Simulation summary

| Formula | Space group | Case | Theory | Result |
|---|---|---|---|---|
| delafossite copper scandium oxide | #166 | - | r²SCAN+U | formation energy per atom -2.68 eV per atom |
| TaSiAs | #129 | reaction: uptake_O2 | the RPA on a reaction (on r²SCAN's orbitals) | exothermicity of O$_2$ uptake (RPA) 8.82 eV per molecule |
| CsTeSe$_3$ | #14 | - | HSE | calculated E$_{gap}$ 1.28 eV |
| (312)-oriented C16 NiZr$_2$ surface | - | NSP calculation | r²SCAN | specific surface energy 1.91 J m-2 |
| Co$_2$NpGe$_2$ | #139 | - | r²SCAN | maximum atomic magnetic moment μ$_{max}$ 3.63 Bohr magnetons; saturation magnetic polarisation J$_s$ 0.00 T; magnitude of the spin polarisation P at the Fermi energy 0.00 %; FM stabilisation energy against the most favourable competing order -87 meV per magnetic atom |
| HgAg$_2$GeTe$_2$Se$_2$ | #5 | - | r²SCAN | net magnetic moment μ 0.00 μB/atom |
| L21 InCu$_2$Pr | - | - | r²SCAN | E$_p$,mid/E$_p$,max of the three principal plasma energies 1; integrated solar absorptance A$_{sol}$ of an optically flat surface 46 %; luminous transmittance in daylight (10 nm film) 23 %; −ε$_1$/ε$_2$ at 350 nm 0.00; reflectance (350 nm) 49 %; reflectance difference between polarizations at 350 nm 0 points |
| CrO2 | Pnma | - | r²SCAN | shear elastic modulus 67 GPa; Young's modulus 172 GPa |
| (10$\bar{1}$2)-oriented SnCdTb surface | #194 | - | r²SCAN | specific surface energy 1.04 J m-2 |
| (001)-oriented Pd$_2$Ta$_3$ surface | #139 | - | r²SCAN+rVV10 | electron work function 4.54 eV |
| (103)-oriented Ni$_2$CaGe$_2$ surface | #139 | NSP calculation | GGA-PBEsol | electron work function 4.03 eV |
| Sc$_3$Ge$_2$S | #71 | - | r²SCAN | electron–phonon coupling constant times mean square phonon energy (r2SCAN, including any spin–orbit correction) 159 meV²; r2SCAN logarithmically averaged phonon energy ħω_log, with the spin-orbit coupling correction if any 17.1 meV |
| Li$_4$Mn$_3$FeB$_4$O$_{12}$ | #1 | - | r²SCAN+U, with HSE06's ε∞ | maximum thickness-mode coupling k_t² for longitudinal bulk acoustic waves 0.9 %; maximum longitudinal piezoelectric voltage coefficient 62.9 mV m/N; maximum piezoelectric energy-harvesting FOM (e$_{31}$,f)²/(ε_0ε_r) 4.9 GPa; maximum thickness-shear electromechanical coupling coefficient k² 3.3 % |
| LaRhPdGe2 | P4/nmm | - | r²SCAN with the coupling to phonons | r2SCAN Sommerfeld coefficient 6.62 mJ/(mol K²) |
| ZrCdN$_2$ | #156 | - | G0W0 with spin-orbit coupling | calculated E$_{gap}$ 2.18 eV |
| BiTi$_2$Zr | #131 | - | r²SCAN | formation energy per atom -0.17 eV per atom |
| half-Heusler lithium zinc arsenide | #216 | - | perturbation theory (r²SCAN) | electronic dielectric constant supplied to AMSET 10.1 |
| BaZnGa | P-6m2 | - | r²SCAN | E$_p$,mid/E$_p$,max of the three principal plasma energies 1; integrated solar absorptance A$_{sol}$ of an optically flat surface 43 %; luminous transmittance in daylight (10 nm film) 50 %; −ε$_1$/ε$_2$ at 633 nm 0.74; reflectance (633 nm) 58 %; reflectance difference between polarizations at 633 nm 34 points |
| (510)-oriented Zn$_4$Cu$_4$Sr$_3$ surface | #71 | - | r²SCAN | electron work function 3.13 eV |
| AgMg$_2$ | #139 | - | phonons alone in r²SCAN, at 300 K | electron λ$_{mfp}$ (300 K, r2SCAN, any SOC correction applied) 26.2 nm; ρ$_{ph}$(300 K) from r2SCAN with any SOC correction 4.56 μΩ cm |
| TaW7 | P4/mmm | (112) surface | r²SCAN | electron work function 4.80 eV |
| GaCo$_4$Fe$_2$Si | #166 | - | r²SCAN | shear elastic modulus 117 GPa; Young's modulus 298 GPa |
| (201)-oriented Y$_3$LuN$_4$ surface | #65 | - | r²SCAN | E$_{vac}$ − E$_{VBM}$ 3.29 eV |
| Ag2CdGeTe4 | I-4 | - | r²SCAN+rVV10 | formation energy per atom -0.17 eV per atom |